DFT results

Calculations on an O atom (bonded to 1 Ga and 3 Zn; 3.61 Å from the defect) at an O vacancy (charge 0; the missing O was bonded to 1 Ga and 3 Zn; nearest metals Ga at 1.4 Å, Zn at 1.7 Å, Zn at 2.0 Å, Zn at 2.3 Å and Zn at 3.4 Å) in amorphous ternary oxide containing gallium and zinc in a mole ratio of 1 to 5 with r2SCAN meta-GGA (remark: such values missed their lab check; a learned potential made the glass) yield a ¹⁷O quadrupolar coupling constant C_Q of 1.64 MHz and a quadrupolar asymmetry parameter η_Q of 0.47.
With HSE06 on r²SCAN geometries, we obtain for an O atom (bonded to 3 Zn; 3.81 Å from the defect) at an O vacancy holding two H (charge +2; as one H on metal and a hydroxyl; the missing O was bonded to 2 Ga and 1 Zn; nearest metals Ga at 1.8 Å, Zn at 2.2 Å, Ga at 2.9 Å, Zn at 3.1 Å and Ga at 3.2 Å) in amorphous ternary oxide containing gallium and zinc in a mole ratio of 1 to 1 (remark: such values missed their lab check; a learned potential made the glass) a ¹⁷O quadrupolar coupling constant C_Q of 3.35 MHz.
With r2SCAN meta-GGA, we obtain for an O atom (bonded to 3 In; 3.33 Å from the defect) at an O vacancy holding two H (charge 0; as two H on metals; the missing O was bonded to 4 In; nearest metals In at 2.2 Å, In at 2.2 Å, In at 2.3 Å, In at 2.4 Å and Ga at 3.7 Å) in amorphous ternary oxide containing indium and gallium in a mole ratio of 2 to 1 (remark: such values missed their lab check; a learned potential made the glass) a ¹⁷O quadrupolar coupling constant C_Q of 4.20 MHz and a quadrupolar asymmetry parameter η_Q of 0.17.
Calculations on an O atom (bonded to 1 In and 3 Zn; 3.99 Å from the defect) at an O vacancy holding two H (charge +2; as one H on metal and a hydroxyl; the missing O was bonded to 2 In and 2 Zn; nearest metals In at 2.1 Å, Zn at 2.1 Å, Zn at 2.4 Å, In at 2.8 Å and Zn at 3.0 Å) in amorphous ternary oxide containing indium and zinc in a mole ratio of 1 to 2 with r2SCAN meta-GGA (remark: such values missed their lab check; a learned potential made the glass) yield a ¹⁷O quadrupolar coupling constant C_Q of -2.10 MHz and a quadrupolar asymmetry parameter η_Q of 0.68.
Calculations on an O atom (bonded to 2 In, 1 Ga and 1 Zn at 1.88 to 2.31 Å) in a-In–Ga–Zn–O with cation ratio In:Ga:Zn = 2:3:1 (quenched sample no. 8, free of defects) with r2SCAN meta-GGA (remark: such values missed their lab check; a learned potential made the glass) yield a ¹⁷O quadrupolar coupling constant C_Q of 5.56 MHz and a quadrupolar asymmetry parameter η_Q of 0.30.
Calculations on an O atom (bonded to 1 In, 1 Ga and 1 Zn; to 1 In, 1 Ga and 2 Zn without the defect; 2.11 Å from the defect) at an O vacancy (charge +2; the missing O was bonded to 2 Ga and 2 Zn; nearest metals Ga at 1.7 Å, Zn at 2.1 Å, Ga at 2.5 Å, Zn at 2.7 Å and Ga at 3.1 Å) in low-density a-InGaZnO₄ model with ρ = 4.75 g·cm⁻³ with LAK on r²SCAN geometries (remark: such values missed their lab check; a learned potential made the glass; includes a lasting rearrangement of the glass; the sign means little, as η is near 1) yield a ¹⁷O quadrupolar coupling constant C_Q of -3.78 MHz.
Calculations on an O atom (bonded to 1 In, 2 Ga and 1 Zn; 3.63 Å from the defect) at interstitial H (charge -1; as H on metal; nearest metals Zn at 1.7 Å, Zn at 1.7 Å, Ga at 2.9 Å, Zn at 3.1 Å and Ga at 3.4 Å) in a-In–Ga–Zn–O with cation ratio In:Ga:Zn = 1:3:6 with LAK on r²SCAN geometries (remark: such values missed their lab check; a learned potential made the glass; usually not the lowest form at this charge) yield a ¹⁷O quadrupolar coupling constant C_Q of -2.03 MHz.
With HSE06 on r²SCAN geometries, we obtain for an O atom (bonded to 1 In, 1 Ga and 2 Zn; 3.35 Å from the defect) at interstitial H (charge +1; as a hydroxyl; nearest metals Ga at 2.5 Å, In at 2.7 Å, In at 3.0 Å, Zn at 3.0 Å and Ga at 3.1 Å) in amorphous In-Ga-Zn oxide (In:Ga:Zn = 1:2:1) (remark: such values missed their lab check; a learned potential made the glass) a ¹⁷O quadrupolar coupling constant C_Q of -0.96 MHz.
With r2SCAN meta-GGA, we obtain for an O atom (bonded to 1 In, 1 Ga and 1 Zn; 3.39 Å from the defect) at interstitial H (charge -1; as a hydroxyl; nearest metals Ga at 2.4 Å, In at 2.4 Å, Ga at 2.5 Å, Zn at 2.6 Å and Ga at 2.7 Å) in a-In–Ga–Zn–O with cation ratio In:Ga:Zn = 1:4:1 (remark: such values missed their lab check; a learned potential made the glass; metals trap two of the electrons, and in HSE06 such forms are almost never as stable as charge +1) a ¹⁷O quadrupolar coupling constant C_Q of 4.74 MHz and a quadrupolar asymmetry parameter η_Q of 0.42.
With LAK on r²SCAN geometries, we obtain for an O atom (bonded to 3 In; 2.78 Å from the defect) at an O vacancy with one H 2.0 Å away (charge -1; as H on metal; the missing O was bonded to 3 In and 1 Ga; the metals nearest to the vacant site are Ga at 1.8 Å, In at 1.8 Å, In at 2.2 Å, In at 2.4 Å and Ga at 3.8 Å) in a-In–Ga–Zn–O with cation ratio In:Ga:Zn = 3:2:1 (remark: such values missed their lab check; a learned potential made the glass; it may ionize in a larger cell; metals trap two of the electrons, and in HSE06 such forms are almost never as stable as charge +1) a ¹⁷O quadrupolar coupling constant C_Q of 5.12 MHz.
Calculations on an O atom (bonded to 3 In and 1 Zn; 3.06 Å from the defect) at interstitial H (charge -1; as H on metal; nearest metals Zn at 1.6 Å, In at 1.9 Å, Zn at 2.2 Å, In at 3.2 Å and In at 3.2 Å) in amorphous ternary oxide containing indium and zinc in a mole ratio of 1 to 1 with LAK on r²SCAN geometries (remark: such values missed their lab check; a learned potential made the glass; usually not the lowest form at this charge) yield a ¹⁷O quadrupolar coupling constant C_Q of -1.80 MHz.
With r2SCAN meta-GGA, we obtain for an O atom (bonded to 1 Ga and 2 Zn; 3.76 Å from the defect) at an O vacancy holding one H (charge -1; as H on metal; the missing O was bonded to 1 In, 1 Ga and 1 Zn; nearest metals Ga at 1.7 Å, In at 2.2 Å, Zn at 2.4 Å, Zn at 3.1 Å and Zn at 3.2 Å) in a-In–Ga–Zn–O with cation ratio In:Ga:Zn = 1:1:2 (remark: such values missed their lab check; a learned potential made the glass; it may ionize in a larger cell; metals trap two of the electrons, and in HSE06 such forms are almost never as stable as charge +1) a ¹⁷O quadrupolar coupling constant C_Q of 4.19 MHz and a quadrupolar asymmetry parameter η_Q of 0.38.
Calculations on an O atom (bonded to 1 In, 1 Ga and 1 Zn; 3.87 Å from the defect) at interstitial H (charge -1; as H on metal; nearest metals In at 1.8 Å, In at 1.9 Å, In at 3.1 Å, In at 3.3 Å and Ga at 3.4 Å) in amorphous In-Ga-Zn oxide (In:Ga:Zn = 3:1:1) with r2SCAN meta-GGA (remark: such values missed their lab check; a learned potential made the glass; usually not the lowest form at this charge) yield a ¹⁷O quadrupolar coupling constant C_Q of 4.35 MHz and a quadrupolar asymmetry parameter η_Q of 0.46.
Calculations on an O atom (bonded to 4 In; 1.86 Å from the defect) at an O vacancy (charge +2; the missing O was bonded to 3 In and 1 Ga; nearest metals In at 2.0 Å, In at 2.0 Å, Ga at 2.2 Å, In at 2.6 Å and Ga at 3.7 Å) in amorphous In-Ga oxide (In:Ga = 3:1) with LAK on r²SCAN geometries (remark: such values missed their lab check; a learned potential made the glass) yield a ¹⁷O quadrupolar coupling constant C_Q of 2.06 MHz.
Calculations on an O atom (bonded to 3 Ga; 3.91 Å from the defect) at interstitial H (charge -1; as a hydroxyl; nearest metals Ga at 2.4 Å, Ga at 2.5 Å, Ga at 2.8 Å, Ga at 3.0 Å and Ga at 3.0 Å) in a-Ga₂O₃ with r2SCAN meta-GGA (remark: such values missed their lab check; a learned potential made the glass; metals trap two of the electrons; includes a lasting rearrangement of the glass) yield a ¹⁷O quadrupolar coupling constant C_Q of 6.05 MHz and a quadrupolar asymmetry parameter η_Q of 0.48.
With HSE06 on r²SCAN geometries, we obtain for an O atom (bonded to 2 In and 2 Zn at 1.93 to 2.28 Å) in a-In–Ga–Zn–O with cation ratio In:Ga:Zn = 5:1:3 (quenched sample no. 5, free of defects) (remark: such values missed their lab check; a learned potential made the glass) a ¹⁷O quadrupolar coupling constant C_Q of 4.34 MHz.